DFT results

When ClCr₃I₆Te (P3m1, No. 156) is calculated with r2SCAN+U+rVV10 shifted to the HSE06 gap, the ordinary index n_o at 589 nm (E ⊥ c) is 3.60 and the n (E ∥ c, λ = 589 nm) is 3.34. When O₁₂P₄PbRb₂ (I4̄, No. 82) is calculated with r2SCAN shifted to the HSE06 gap, the ordinary index n_o at 589 nm (E ⊥ c) is 1.63 and the n (E ∥ c, λ = 589 nm) is 1.65. When C10H10O12Zn2 (P21/c) is calculated with r2SCAN+rVV10 shifted to the HSE06 gap, the n(589 nm) at 24° from c is 1.58, the principal refractive index at 589 nm (50° from a) is 1.78 and the real part of the refractive index for E ∥ b at 589 nm is 1.82. When Cl₈In₂SrU (Pmmm, No. 47) is calculated with r2SCAN+rVV10 shifted to the HSE06 gap, the n_a(589 nm) is 1.97, the real part of the refractive index for E ∥ b at 589 nm is 2.28 and the n (E ∥ c, λ = 589 nm) is 1.86. We ran r2SCAN shifted to the HSE06 gap on BCl₂O₃RbZn₂ (R32, No. 155) and found that its ordinary index n_o at 589 nm (E ⊥ c) is 1.56 and its n (E ∥ c, λ = 589 nm) is 1.57. We ran r2SCAN+rVV10 shifted to the HSE06 gap on AgSbSe₂ (C2/c, No. 15) and found that its principal refractive index at 589 nm (6° from a) is 4.33, its real part of the refractive index for E ∥ b at 589 nm is 4.68 and its refractive index at 589 nm nearly normal to the ab plane is 5.51. We ran r2SCAN+U+rVV10 shifted to the HSE06 gap on F₈Mn₃ (Cc, No. 9) and found that its n(589 nm) at 21° from c is 1.49, its real part of the refractive index for E ∥ b at 589 nm is 1.65 and its principal refractive index at 589 nm (22° from a) is 1.68. We ran r2SCAN+rVV10 shifted to the HSE06 gap on AsTe₃Y₃ (P6₃/m, No. 176) and found that its ordinary index n_o at 589 nm (E ⊥ c) is 3.30 and its n (E ∥ c, λ = 589 nm) is 2.67. When Cl₃CsPd (Ibam, No. 72) is calculated with r2SCAN+rVV10 shifted to the HSE06 gap, the n_a(589 nm) is 2.06, the real part of the refractive index for E ∥ b at 589 nm is 1.99 and the n (E ∥ c, λ = 589 nm) is 1.66. When (H₃O)Cl·H₂O (P2₁/c, No. 14) is calculated with r2SCAN+rVV10 shifted to the HSE06 gap, the principal refractive index at 589 nm (3° from a) is 1.56, the real part of the refractive index for E ∥ b at 589 nm is 1.58 and the refractive index at 589 nm nearly normal to the ab plane is 1.59. We ran r2SCAN+U shifted to the HSE06 gap on As₂Co₇O₁₂ (Imma, No. 74) and found that its n_a(589 nm) is 2.05, its real part of the refractive index for E ∥ b at 589 nm is 2.07 and its n (E ∥ c, λ = 589 nm) is 2.03. When BiO₆ScZn₂ (R3, No. 146) is calculated with r2SCAN shifted to the HSE06 gap, the ordinary index n_o at 589 nm (E ⊥ c) is 2.23 and the n (E ∥ c, λ = 589 nm) is 2.18. We ran r2SCAN+rVV10 shifted to the HSE06 gap on P₆SnSr₇ (Ibam, No. 72) and found that its n_a(589 nm) is 3.30, its real part of the refractive index for E ∥ b at 589 nm is 3.21 and its n (E ∥ c, λ = 589 nm) is 2.95. When Cs₂NaSe₂ (C2/m, No. 12) is calculated with r2SCAN+rVV10 shifted to the HSE06 gap, the real part of the refractive index for E ∥ b at 589 nm is 2.08, the principal refractive index at 589 nm (49° from a) is 2.15 and the n(589 nm) at 25° from c is 2.43. When Ta3SCl7 (Cm) is calculated with r2SCAN+rVV10 shifted to the HSE06 gap, the real part of the refractive index for E ∥ b at 589 nm is 1.60, the principal refractive index at 589 nm (3° from a) is 1.87 and the refractive index at 589 nm nearly normal to the ab plane is 2.15. We ran r2SCAN shifted to the HSE06 gap + SOC on Na₄PbSe₆Si₂ (C2, No. 5) and found that its refractive index n for 589 nm light polarised normal to (001) is 2.58, its real part of the refractive index for E ∥ b at 589 nm is 2.76 and its n_a(589 nm) is 2.77. When H₆HfK₂ (P6̄2m, No. 189) is calculated with r2SCAN shifted to the HSE06 gap, the ordinary index n_o at 589 nm (E ⊥ c) is 1.90 and the n (E ∥ c, λ = 589 nm) is 1.99. We ran r2SCAN shifted to the HSE06 gap on CsKTl2F4 (P2/m) and found that its refractive index n for 589 nm light polarised normal to (001) is 1.77, its real part of the refractive index for E ∥ b at 589 nm is 1.80 and its n_a(589 nm) is 1.80. When CaO₆Ru₂ (P3̄1m, No. 162) is calculated with r2SCAN shifted to the HSE06 gap, the ordinary index n_o at 589 nm (E ⊥ c) is 3.20 and the n (E ∥ c, λ = 589 nm) is 2.58. We ran r2SCAN shifted to the HSE06 gap on KNd2NbO6 (C2/m) and found that its refractive index at 589 nm nearly normal to the ab plane is 1.99, its principal refractive index at 589 nm (8° from a) is 2.00 and its real part of the refractive index for E ∥ b at 589 nm is 2.01. When K17Fe5O16 (Cm) is calculated with r2SCAN+U shifted to the HSE06 gap, the n(589 nm) at 5° from c is 1.76, the real part of the refractive index for E ∥ b at 589 nm is 1.77 and the refractive index (589 nm, nearly ⊥ bc plane) is 1.78. When PrVO4 (I41/amd) is calculated with r2SCAN shifted to the HSE06 gap, the ordinary index n_o at 589 nm (E ⊥ c) is 1.99 and the n (E ∥ c, λ = 589 nm) is 2.16. We ran r2SCAN+rVV10 shifted to the HSE06 gap on C₁₃H₁₄Br₂Ti (C2/c, No. 15) and found that its n(589 nm) at 16° from c is 1.93, its real part of the refractive index for E ∥ b at 589 nm is 1.93 and its principal refractive index at 589 nm (38° from a) is 1.96. We ran r2SCAN+rVV10 shifted to the HSE06 gap on RbNaPbCl6 (P312) and found that its ordinary index n_o at 589 nm (E ⊥ c) is 1.79 and its n (E ∥ c, λ = 589 nm) is 1.78.